Computed values

Compound, Symmetry, System, Functional, Remark, Result
Ga₆NP₄As, "P3m1, No. 156", 2.5 GPa, DFT-r2SCAN, -, volume change -2.576 %
Ca₄SbAsBr₂, "I4̄m2, No. 119", -, AM05, -, calculated band gap 1.21 eV
La₂Ni₂SnSiC₂, "P4mm, No. 99", -, DFT-PBEsol, -, "single-crystal elastic constant C33 192.9 GPa; single-crystal elastic constant C44 44.94 GPa; polycrystalline Poisson's ratio ν (Hill average) 0.317; polycrystalline P-wave velocity 5.155 km s⁻¹; speed of sound (shear waves, polycrystal) 2.668 km s⁻¹; elastic Debye temperature θD 344.9 K"
Hf₂SnS₄Te₂, "P3m1, No. 156", -2.4% biaxial (0001) strain at constant perpendicular cell length, r2SCAN-L, -, N(E) within ~0.2 eV of EF 0.262 states/eV per atom
MnPt₇, "I4/mmm, No. 139", [110] axis strained uniaxially by +1.5%, N12, -, N(E) within ~0.2 eV of EF 1.164 states/eV per atom; spin polarisation in the vicinity of the Fermi level 21.47 %; largest local magnetic moment (spin contribution) 3.569 μB
Ti3PtAu2, P4/mmm, -, WC, -, N(E) within ~0.2 eV of EF 1.447 states/eV per atom; spin polarisation in the vicinity of the Fermi level 7.04 %; largest local magnetic moment (spin contribution) 0.596 μB
MoRuCo₄, "F4̄3m, No. 216", -, PBEsol+DMFT, -, maximum long-time d-shell magnetic moment in the paramagnetic phase 0.481 μB; largest instantaneous d-shell magnetic moment 1.798 μB; quasiparticle mass renormalization 1.645
zinc-blende SiGe, F-43m, -, DFT-PBEsol, doubtful: two programs disagree under PBEsol, relative energy E_rel (reference: P4322 ordering) 9.264 meV/atom
Co₂AgNi₅, "P2, No. 3", -, DFT-PBEsol, -, magnetic moment per atom 0.78 Bohr magnetons per atom
Sn₂CdBr₆, "P3̄1m, No. 162", -, r2SCAN+rVV10, -, electron band mass 0.48 m_e
CsSr₂BiO₅, "Immm, No. 71", -, LAK, -, mean atomic volume 18.2 Å^3/atom
YRu3AlSn, P-6m2, -, DFT-HSE06, -, formation energy from the elements -0.33 eV atom⁻¹
ZnFe₃S₄, "P4̄3m, No. 215", -, DFT (LDA), not the ground state; doubtful, mean atomic volume 14.3 Å^3/atom
lithium hexafluorohafnate, "P3̄1m, No. 162", -, DFT-r2SCAN, -, bulk modulus 67 GPa
Cd4SnSTe4, R-3m, -, PET-OMAD-S (machine-learned potential), -, "single-crystal elastic constant C44 28.27 GPa; polycrystalline Poisson's ratio ν (Hill average) 0.317; polycrystalline P-wave velocity 3.467 km s⁻¹; speed of sound (shear waves, polycrystal) 1.793 km s⁻¹; elastic Debye temperature θD 201.6 K"
chrome carbide, "Cmcm, No. 63", "+2.4% strain along [010], no Poisson relaxation", HSE12, -, N(E) within ~0.2 eV of EF 0.339 states/eV per atom; energy relative to the unstrained structure 8.757 meV/atom; longitudinal stress in uniaxial tension (+) or compression (−) 13.41 GPa